Simulation summary

Within PBEsol, Ga$_{5}$N$_{2}$P$_{2}$As [Imm2] (ε_[010] = -2%, uniaxial) is found to have a calculated band gap of 0.2 eV. CsScMnI$_{6}$ [P312] (under biaxial strain of +3% in the (0001) plane, other dimensions fixed) was studied in LDA, where its magnetic moment equals 0.6 μB per atom. Within PBEsol, Sb4Al3PAs6 [R3m] is found to have a formation energy per atom of 0.0 eV atom⁻¹. Within PBEsol, Sc$_{5}$Sb$_{4}$Se [I4/m] (ε_[100] = +1.5%, uniaxial) is found to have an electronic DOS in a window of about ±0.2 eV centered on the Fermi energy of 0.281 states/eV per atom, an E(ε) − E(0) of 1.995 meV/atom and a uniaxial stress (tension positive) of 1.831 GPa. Fe$_{3}$GeO$_{4}$ [I$\bar{4}$2m] (pressure: 3 GPa) was studied in OFR2 (remark: not the ground state), where its magnetic moment equals 1.5 μB per atom. Mg$_{8}$SeTe$_{7}$ [Pmm2] (ε_[010] = +1.5%, uniaxial) was studied in CHGNet 0.3.0 (machine-learned potential), where its E(ε) − E(0) equals 0.451 meV/atom and its uniaxial stress (tension positive) equals 0.276 GPa. SnSi6C3Ge4 [R3m] was studied in PET-MAD-S 1.6 (machine-learned potential), where its VRH shear modulus G equals 58.07 GPa, its Young's modulus (Voigt–Reuss–Hill average) equals 147.0 GPa, its stiffness matrix element C11 equals 177.5 GPa, its stiffness matrix element C12 equals 60.60 GPa, its stiffness matrix element C13 equals 58.39 GPa and its stiffness matrix element C33 equals 238.2 GPa. BaP$_{3}$ [P2$_{1}$/c] was studied in HSE06, where its strong-absorption onset (α = 10 μm⁻¹) equals 2.493 eV, its power reflection coefficient at 589 nm equals 30.35 %, its real part of the complex refractive index at 589 nm equals 3.453, its optical extinction coefficient at a wavelength of 589 nm equals 0.002, its real part of the complex refractive index at 193 nm equals 2.078 and its optical extinction coefficient at a wavelength of 193 nm equals 2.014. Within HISS, V$_{4}$O$_{9}$ [Pnma] (ε_[010] = +1.5%, uniaxial) is found to have a magnetic moment of 0.2 μB per atom. Within PBEsol, MgYCu2 [P63/mmc] is found to have a cell volume per atom of 18 Å3/atom. Within PET-OMat-S (machine-learned potential), MnCu$_{2}$Ga [P4/mmm] is found to have a cell volume per atom of 12 Å3/atom. Y2NiZn [P21/m] (+1.6% uniaxial strain along [001]) was studied in HSE06, where its calculated band gap equals 0.0 eV.